Crystal; Symmetry; System; Functional; Result
ordered NbSe₀.₅S₀.₅; No. 8; under biaxial strain of -1% in the (001) plane; DFT (r2SCAN); "density of states within about 0.4 eV of the Fermi level 0.608 states/eV per atom; energy relative to the unstrained cell 3.784 meV/atom; mean in-plane stress, positive in tension -3.388 GPa"
Au6In5Bi; R32; +1.5% uniaxial strain along [1-100]; r²SCAN+SOC; density of states within about 0.4 eV of the Fermi level 0.357 states/eV per atom
ZrTeSe; No. 164; lattice fixed to that of PdTeSe; rVV10; "density of states within about 0.4 eV of the Fermi level 0.378 states/eV per atom; shear modulus (Hill average) 22.91 GPa; Young's modulus (Hill average) 63.05 GPa; elastic constant C11 128.2 GPa; elastic constant C12 70.23 GPa; elastic constant C13 125.0 GPa"
Ba₂Hf₁₃O₂₂; No. 64; -; DFT (PBEsol); density of states within about 0.4 eV of the Fermi level 0.284 states/eV per atom
V3W6Mo2; C2/m; -; DFT (r2SCAN); density of states within about 0.4 eV of the Fermi level 0.489 states/eV per atom
In₂B₄PSb₅; No. 8; -; DFT (PBEsol); density of states within about 0.4 eV of the Fermi level 0.203 states/eV per atom
ordered Ta₀.₂₅Nb₀.₇₅As; No. 11; at 3 gigapascals; rev-vdW-DF2; density of states within about 0.4 eV of the Fermi level 0.467 states/eV per atom
HfMoZr₄N₆; No. 6; under uniaxial strain of +2.4% in the [001] direction, other dimensions fixed; HISS+SOC; density of states within about 0.4 eV of the Fermi level 0.256 states/eV per atom
Co₃AuSn₂; No. 164; non-spin-polarized; DFT (r2SCAN); density of states within about 0.4 eV of the Fermi level 0.891 states/eV per atom
La2Fe2SiGe3; P-1; -; HISS; density of states within about 0.4 eV of the Fermi level 0.350 states/eV per atom
MgNi₂O₄; No. 227; -; r²SCAN+rVV10; "density of states within about 0.4 eV of the Fermi level 0.454 states/eV per atom; spin polarisation near the Fermi level 99.95 %; largest spin moment on one atom 0.957 μB"
Mg2CuFeO3Se; P4/nmm; -; optPBE-vdW; "density of states within about 0.4 eV of the Fermi level 0.406 states/eV per atom; spin polarisation near the Fermi level -57.49 %; largest spin moment on one atom 2.835 μB"
Cs2RbZn12As9; Cmmm; -; DFT (PBEsol); density of states within about 0.4 eV of the Fermi level 0.082 states/eV per atom
La2Cu2O5; Pbam; +1.6% biaxial strain in the (100) plane; DFT (PBEsol); "density of states within about 0.4 eV of the Fermi level 0.245 states/eV per atom; energy relative to the unstrained cell 3.596 meV/atom; mean in-plane stress, positive in tension 2.983 GPa"
ordered FeSi₀.₂₅Ge₀.₇₅; No. 8; AFM, alternating (010) planes; DFT (PBEsol); "density of states within about 0.4 eV of the Fermi level 0.956 states/eV per atom; largest spin moment on one atom 1.289 μB; energy relative to the ferromagnetic start 35.50 meV per Fe atom"
Cu₉In₂Ge; No. 123; -; HISS; density of states within about 0.4 eV of the Fermi level 0.242 states/eV per atom
SnVF₅; No. 71; AFM, alternating (001) planes; DFT (PBEsol); "density of states within about 0.4 eV of the Fermi level 0.456 states/eV per atom; largest spin moment on one atom 1.599 μB; energy relative to the ferromagnetic start 4.07 meV per V atom"
Mo₃WTi₂C₆; No. 164; -; optB86b-vdW; density of states within about 0.4 eV of the Fermi level 0.469 states/eV per atom
MgAgZn₂Se₄; No. 5; -; hybrid DFT (HSE06); density of states within about 0.4 eV of the Fermi level 0.520 states/eV per atom
In₃B₃N₄P₂; No. 38; at 10 gigapascals; r²SCAN+D3(BJ); density of states within about 0.4 eV of the Fermi level 0.177 states/eV per atom
NbPt₄Se₈Te₂; No. 156; at 1 gigapascals; r²SCAN+rVV10; density of states within about 0.4 eV of the Fermi level 0.324 states/eV per atom
Ge₃Si₂C; No. 156; at 2 gigapascals; WC; density of states within about 0.4 eV of the Fermi level 0.135 states/eV per atom
Y₂NiPdAs₂; No. 26; +1.6% [010] uniaxial strain; TPSS; density of states within about 0.4 eV of the Fermi level 0.426 states/eV per atom
Nb₈Ni₃Ru; No. 12; -; MS-PBEl; density of states within about 0.4 eV of the Fermi level 0.973 states/eV per atom
Mo₄Rh₈Co₃Ni; No. 8; -; optB88-vdW; "density of states within about 0.4 eV of the Fermi level 0.864 states/eV per atom; spin polarisation near the Fermi level -2.81 %; largest spin moment on one atom 0.670 μB"
Ta₂Sn₂S₇Se; No. 156; at 2 gigapascals; HSE12s; density of states within about 0.4 eV of the Fermi level 0.250 states/eV per atom
Pd5Al3; Cmmm; -; DFT (r2SCAN); density of states within about 0.4 eV of the Fermi level 0.311 states/eV per atom
MnFePtNi; No. 47; at 1.5 gigapascals; DFT (LDA); "density of states within about 0.4 eV of the Fermi level 1.090 states/eV per atom; largest spin moment on one atom 2.858 μB"
In4Ga4SeSTe6; Pm; -; DFT (LDA); density of states within about 0.4 eV of the Fermi level 0.388 states/eV per atom
Ni9ZnBi2; P4/mmm; on the lattice of Ni9ZnSb2; hybrid DFT (HSE06); "density of states within about 0.4 eV of the Fermi level 0.276 states/eV per atom; spin polarisation near the Fermi level 13.82 %; largest spin moment on one atom 0.919 μB"
CrS2; C2/m; on the lattice of TiS2; rev-vdW-DF2; "density of states within about 0.4 eV of the Fermi level 0.716 states/eV per atom; spin polarisation near the Fermi level 81.57 %; largest spin moment on one atom 2.356 μB"
Au₄In₃Sn₃Sb₂; No. 160; under biaxial strain of -0.5% in the (0001) plane; DFT (PBEsol); "density of states within about 0.4 eV of the Fermi level 0.429 states/eV per atom; energy relative to the unstrained cell 0.100 meV/atom; mean in-plane stress, positive in tension -0.226 GPa"